Simulation summary

At the the study of doping limits (r2SCAN+rVV10, against HSE06's band edges) level, HgCu<sub>2</sub>GeTe<sub>2</sub>Se<sub>2</sub> [C2, #5] shows a n-type doping limit below the conduction-band bottom of 0.023 eV and a p-type doping limit above the valence-band top of -0.13 eV.

At the the study of doping limits (r2SCAN+rVV10, against HSE06's band edges) level, Te2SeO7 [Pmn21] shows a n-type doping limit below the conduction-band bottom of 2.10 eV and a p-type doping limit above the valence-band top of 0.91 eV.

At the the study of doping limits (r2SCAN, against HSE06's band edges) level, chalcopyrite SnBeP<sub>2</sub> shows a n-type doping limit below the conduction-band bottom of -0.02 eV and a p-type doping limit above the valence-band top of -0.08 eV.

According to the study of doping limits (r2SCAN, against HSE06's band edges), Mg4TiN4 [P-1] has a n-type doping limit below the conduction-band bottom of -0.52 eV, a p-type doping limit above the valence-band top of 1.18 eV and a lower doping limit of -0.52 eV.

According to the study of doping limits (r2SCAN, against HSE06's band edges), La<sub>2</sub>O<sub>2</sub>Te [I4/mmm, #139] has a n-type doping limit below the conduction-band bottom of -0.74 eV, a p-type doping limit above the valence-band top of -0.29 eV and a lower doping limit of -0.74 eV.

At the the study of doping limits (r2SCAN+rVV10, against HSE06's band edges) level, PbSb4Te7 [P-3m1] shows a n-type doping limit below the conduction-band bottom of 0.38 eV and a p-type doping limit above the valence-band top of -0.12 eV.

At the the study of doping limits (r2SCAN, against HSE06's band edges) level, Rh<sub>2</sub>SrO<sub>4</sub> [Pmmn, #59] shows a n-type doping limit below the conduction-band bottom of 1.09 eV and a p-type doping limit above the valence-band top of -0.08 eV.

According to the study of doping limits (r2SCAN+rVV10, against HSE06's band edges), GeSb<sub>4</sub>Se<sub>8</sub> [F-43m, #216] has a n-type doping limit below the conduction-band bottom of 0.06 eV.

At the the study of doping limits (r2SCAN, against HSE06's band edges) level, CdSc2O4 [Fd-3m] shows a n-type doping limit below the conduction-band bottom of 0.80 eV and a p-type doping limit above the valence-band top of 1.69 eV.

At the the study of doping limits (r2SCAN, against HSE06's band edges) level, BiGaB<sub>2</sub>O<sub>6</sub> [C2, #5] shows a n-type doping limit below the conduction-band bottom of 1.12 eV.

According to the study of doping limits (r2SCAN, against HSE06's band edges), K4TeO5 [I4] has a n-type doping limit below the conduction-band bottom of -0.23 eV.

At the the study of doping limits (r2SCAN, against HSE06's band edges) level, LiGe<sub>3</sub>SbTe<sub>5</sub> [R3m, #160] shows a n-type doping limit below the conduction-band bottom of 1.033 eV and a p-type doping limit above the valence-band top of 0.26 eV.

According to the study of doping limits (r2SCAN+rVV10, against HSE06's band edges), InScS<sub>3</sub> [Cmc2<sub>1</sub>, #36] has a n-type doping limit below the conduction-band bottom of 0.17 eV.

According to the study of doping limits (r2SCAN, against HSE06's band edges), NaCuTe [P4/nmm] has a n-type doping limit below the conduction-band bottom of 1.44 eV and a p-type doping limit above the valence-band top of -0.66 eV.

According to the study of doping limits (r2SCAN, against HSE06's band edges), inverse spinel SnZn<sub>2</sub>O<sub>4</sub> [P4<sub>3</sub>22, #95] has a n-type doping limit below the conduction-band bottom of -0.68 eV and a p-type doping limit above the valence-band top of 1.63 eV.

At the the study of doping limits (r2SCAN+rVV10, against HSE06's band edges) level, wurtz-kesterite SnZnLi<sub>2</sub>S<sub>4</sub> shows a n-type doping limit below the conduction-band bottom of 1.04 eV and a p-type doping limit above the valence-band top of 0.96 eV.

According to the study of doping limits (r2SCAN, against HSE06's band edges), wurtzite-derived Mg<sub>2</sub>PN<sub>3</sub> has a n-type doping limit below the conduction-band bottom of 1.30 eV, a p-type doping limit above the valence-band top of -0.01 eV and a higher doping limit of 1.30 eV.

At the the study of doping limits (r2SCAN, against HSE06's band edges) level, Zn<sub>4</sub>KP<sub>3</sub> [R-3m, #166] shows a n-type doping limit below the conduction-band bottom of 0.40 eV and a p-type doping limit above the valence-band top of -0.42 eV.

At the the study of doping limits (r2SCAN, against HSE06's band edges) level, Ga<sub>5</sub>Sc<sub>3</sub>O<sub>12</sub> [Ia-3d, #230] shows a n-type doping limit below the conduction-band bottom of 1.00 eV.

At the the study of doping limits (r2SCAN, against HSE06's band edges) level, ZnSrO<sub>2</sub> [P3<sub>1</sub>21, #152] shows a n-type doping limit below the conduction-band bottom of 0.30 eV.

According to the study of doping limits (r2SCAN+rVV10, against HSE06's band edges), BiSbTe2S [R3m] has a n-type doping limit below the conduction-band bottom of -0.03 eV and a p-type doping limit above the valence-band top of -0.21 eV.

According to the study of doping limits (r2SCAN+rVV10, against HSE06's band edges), RbCdN<sub>3</sub>O<sub>6</sub> [R3, #146] has a n-type doping limit below the conduction-band bottom of 1.64 eV.

According to the study of doping limits (r2SCAN, against HSE06's band edges), CdZn2O3 [Cc] has a n-type doping limit below the conduction-band bottom of -1.98 eV, a p-type doping limit above the valence-band top of 0.20 eV and a lower doping limit of -1.98 eV.

At the the study of doping limits (r2SCAN+rVV10, against HSE06's band edges) level, CdCN<sub>2</sub> [R-3m, #166] shows a n-type doping limit below the conduction-band bottom of 0.96 eV and a p-type doping limit above the valence-band top of 0.36 eV.